{"formula": "tetragonal Ti4GeSi(101)", "sg": "P4/mcc", "case": "slab thickness = 9.6 Å", "xc": "DFT-r2SCAN", "average nearest-neighbor distance ⟨d_NN⟩ [Å]": 2.581, "slab thickness between the outermost nuclei [Å]": 8.279, "shortest interatomic contact [Å]": 2.507}
{"formula": "hexagonal Fe6SiGe2(10-10)", "sg": "P-62m", "case": "slab thickness = 11.2 Å", "xc": "DFT-PBEsol", "average nearest-neighbor distance ⟨d_NN⟩ [Å]": 2.349, "slab thickness between the outermost nuclei [Å]": 9.736, "shortest interatomic contact [Å]": 2.258}
{"formula": "monoclinic W2S3Se", "sg": "P21/m", "case": "ultrathin sheet, 1L", "xc": "r²SCAN+D3(BJ)", "average nearest-neighbor distance ⟨d_NN⟩ [Å]": 2.425, "thickness t measured between outermost atomic centres [Å]": 3.278, "lattice parameter a [Å]": 3.204, "b [Å]": 5.544}
{"formula": "orthorhombic Zn3PtBa(110)", "sg": "Cmc21", "case": "slab thickness = 8.1 Å", "xc": "DFT-r2SCAN", "average nearest-neighbor distance ⟨d_NN⟩ [Å]": 2.609, "slab thickness between the outermost nuclei [Å]": 7.441, "shortest interatomic contact [Å]": 2.451}
{"formula": "WMoAl2", "sg": "P4mm", "case": "(110) surface, 9.1 Å film", "xc": "DFT-r2SCAN", "average nearest-neighbor distance ⟨d_NN⟩ [Å]": 2.623, "slab thickness between the outermost nuclei [Å]": 7.020, "shortest interatomic contact [Å]": 2.542}
{"formula": "tetragonal GaInPd2Ca(100)", "sg": "P4/nmm", "case": "slab thickness = 6.5 Å", "xc": "DFT-r2SCAN", "average nearest-neighbor distance ⟨d_NN⟩ [Å]": 2.622, "slab thickness between the outermost nuclei [Å]": 4.718, "shortest interatomic contact [Å]": 2.421}
{"formula": "trigonal Sc3AsS2(10-10)", "sg": "P-3m1", "case": "slab thickness = 12.9 Å", "xc": "DFT-r2SCAN", "average nearest-neighbor distance ⟨d_NN⟩ [Å]": 2.560, "slab thickness between the outermost nuclei [Å]": 11.74, "shortest interatomic contact [Å]": 2.468}
{"formula": "V2MoAu", "sg": "P4/nmm", "case": "(100) surface, 9.2 Å film", "xc": "DFT-r2SCAN", "average nearest-neighbor distance ⟨d_NN⟩ [Å]": 2.548, "slab thickness between the outermost nuclei [Å]": 8.052, "shortest interatomic contact [Å]": 2.397}
{"formula": "Nb2Pt", "sg": "I4/mcm", "case": "(101) surface, 8.0 Å film", "xc": "DFT-r2SCAN", "average nearest-neighbor distance ⟨d_NN⟩ [Å]": 2.627, "slab thickness between the outermost nuclei [Å]": 6.437, "shortest interatomic contact [Å]": 2.557}
{"formula": "rhombohedral Fe2LaSi(11-20)", "sg": "R-3m", "case": "slab thickness = 6.1 Å", "xc": "DFT-r2SCAN", "average nearest-neighbor distance ⟨d_NN⟩ [Å]": 2.500, "slab thickness between the outermost nuclei [Å]": 4.255, "shortest interatomic contact [Å]": 2.356}
{"formula": "Fe4Co4Ni5", "sg": "I4/m", "case": "(100) surface, 8.9 Å film", "xc": "DFT-PBEsol", "average nearest-neighbor distance ⟨d_NN⟩ [Å]": 2.408, "slab thickness between the outermost nuclei [Å]": 8.334, "shortest interatomic contact [Å]": 2.353}
{"formula": "tetragonal SnMg4Sb(101)", "sg": "P4/mmm", "case": "slab thickness = 7.8 Å", "xc": "DFT-r2SCAN", "average nearest-neighbor distance ⟨d_NN⟩ [Å]": 2.804, "slab thickness between the outermost nuclei [Å]": 5.475, "shortest interatomic contact [Å]": 2.751}
{"formula": "orthorhombic WVGeSi3(010)", "sg": "Amm2", "case": "slab thickness = 4.5 Å", "xc": "DFT-PBEsol", "average nearest-neighbor distance ⟨d_NN⟩ [Å]": 2.485, "slab thickness between the outermost nuclei [Å]": 3.096, "shortest interatomic contact [Å]": 2.429}
{"formula": "RuB2", "case": "(110)-oriented slab, roughly 7 Å in thickness, outermost B sites occupied by C", "xc": "DFT-PBEsol", "average nearest-neighbor distance ⟨d_NN⟩ [Å]": 1.833, "thickness t measured between outermost atomic centres [Å]": 5.531, "shortest interatomic distance between a substituted site and the remainder of the film [Å]": 1.651}
{"formula": "tetragonal Al2Ru3Ti(110)", "sg": "P4/mmm", "case": "slab thickness = 8.5 Å", "xc": "DFT-r2SCAN", "average nearest-neighbor distance ⟨d_NN⟩ [Å]": 2.567, "slab thickness between the outermost nuclei [Å]": 6.376, "shortest interatomic contact [Å]": 2.552}
{"formula": "orthorhombic SnGeTe2(100)", "sg": "Fdd2", "case": "slab thickness = 19.4 Å", "xc": "DFT-r2SCAN", "average nearest-neighbor distance ⟨d_NN⟩ [Å]": 2.832, "slab thickness between the outermost nuclei [Å]": 17.32, "shortest interatomic contact [Å]": 2.667}
{"formula": "rhombohedral Al3Ag2(10-11)", "sg": "R-3m", "case": "slab thickness = 10.2 Å", "xc": "DFT-r2SCAN", "average nearest-neighbor distance ⟨d_NN⟩ [Å]": 2.698, "slab thickness between the outermost nuclei [Å]": 9.293, "shortest interatomic contact [Å]": 2.650}
{"formula": "La3Mn2N5", "sg": "Immm", "case": "(100) surface, 7.2 Å film", "xc": "DFT-PBEsol", "remark": "not the ground state", "average nearest-neighbor distance ⟨d_NN⟩ [Å]": 2.030, "slab thickness between the outermost nuclei [Å]": 5.786, "shortest interatomic contact [Å]": 1.811}
{"formula": "CeSbTe", "case": "(001) film, about 9 Å thick, with Se for the outermost Te", "xc": "DFT-PBEsol", "average nearest-neighbor distance ⟨d_NN⟩ [Å]": 3.102, "thickness t measured between outermost atomic centres [Å]": 6.325, "shortest interatomic distance between a substituted site and the remainder of the film [Å]": 3.127}
{"formula": "rhombohedral GaTi2C(11-20)", "sg": "R-3m", "case": "slab thickness = 9.1 Å", "xc": "DFT-r2SCAN", "average nearest-neighbor distance ⟨d_NN⟩ [Å]": 2.221, "slab thickness between the outermost nuclei [Å]": 7.557, "shortest interatomic contact [Å]": 2.012}
{"formula": "tetragonal IrTi2Si2(100)", "sg": "P4/mbm", "case": "slab thickness = 6.1 Å", "xc": "DFT-r2SCAN", "average nearest-neighbor distance ⟨d_NN⟩ [Å]": 2.474, "slab thickness between the outermost nuclei [Å]": 5.078, "shortest interatomic contact [Å]": 2.346}
{"formula": "tetragonal PtSe(110)", "sg": "P42/m", "case": "slab thickness = 11.9 Å", "xc": "DFT-r2SCAN", "average nearest-neighbor distance ⟨d_NN⟩ [Å]": 2.421, "slab thickness between the outermost nuclei [Å]": 11.09, "shortest interatomic contact [Å]": 2.390}
{"formula": "orthorhombic SrBaSi(100)", "sg": "Pnma", "case": "slab thickness = 12.6 Å", "xc": "DFT-HSE06", "average nearest-neighbor distance ⟨d_NN⟩ [Å]": 3.264, "slab thickness between the outermost nuclei [Å]": 11.89, "shortest interatomic contact [Å]": 3.121}
{"formula": "monoclinic InYI6", "sg": "C2", "case": "ultrathin sheet, 3 monolayers", "xc": "HSE06+D3", "average nearest-neighbor distance ⟨d_NN⟩ [Å]": 2.940, "thickness t measured between outermost atomic centres [Å]": 17.53, "avg. interlayer spacing [Å]": 7.041}
{"formula": "orthorhombic InRh3(100)", "sg": "Pmmn", "case": "slab thickness = 6.8 Å", "xc": "DFT-r2SCAN", "average nearest-neighbor distance ⟨d_NN⟩ [Å]": 2.701, "slab thickness between the outermost nuclei [Å]": 5.005, "shortest interatomic contact [Å]": 2.676}
{"formula": "tetragonal TiZrN2(001)", "sg": "I41/amd", "case": "slab thickness = 10.9 Å", "xc": "DFT-r2SCAN", "average nearest-neighbor distance ⟨d_NN⟩ [Å]": 2.148, "slab thickness between the outermost nuclei [Å]": 8.962, "shortest interatomic contact [Å]": 2.007}
{"formula": "trigonal Ag3AuPt2(0001)", "sg": "P-3m1", "case": "slab thickness = 7.1 Å", "xc": "DFT-r2SCAN", "average nearest-neighbor distance ⟨d_NN⟩ [Å]": 2.821, "slab thickness between the outermost nuclei [Å]": 4.765, "shortest interatomic contact [Å]": 2.821}
{"formula": "MgCd2Zn2S5", "sg": "Cm", "case": "(010) surface, 5.9 Å film", "xc": "DFT-HSE06", "average nearest-neighbor distance ⟨d_NN⟩ [Å]": 2.348, "slab thickness between the outermost nuclei [Å]": 4.343, "shortest interatomic contact [Å]": 2.252}
{"formula": "V2AuS4", "sg": "Imm2", "case": "(100) surface, 7.8 Å film", "xc": "DFT-r2SCAN", "average nearest-neighbor distance ⟨d_NN⟩ [Å]": 2.258, "slab thickness between the outermost nuclei [Å]": 6.695, "shortest interatomic contact [Å]": 2.125}
{"formula": "monoclinic CuSr2P2O8(001)", "sg": "C2/m", "case": "slab thickness = 12.6 Å", "xc": "DFT-HSE06", "remark": "not the ground state", "average nearest-neighbor distance ⟨d_NN⟩ [Å]": 1.706, "slab thickness between the outermost nuclei [Å]": 10.82, "shortest interatomic contact [Å]": 1.505}
{"formula": "B2 HgCa(110)", "case": "slab thickness = 7.9 Å", "xc": "DFT-r2SCAN", "average nearest-neighbor distance ⟨d_NN⟩ [Å]": 3.206, "slab thickness between the outermost nuclei [Å]": 5.291, "shortest interatomic contact [Å]": 3.165}
{"formula": "monoclinic ZnRu2La6(010)", "sg": "C2/m", "case": "slab thickness = 7.8 Å", "xc": "DFT-r2SCAN", "average nearest-neighbor distance ⟨d_NN⟩ [Å]": 2.704, "slab thickness between the outermost nuclei [Å]": 5.539, "shortest interatomic contact [Å]": 2.330}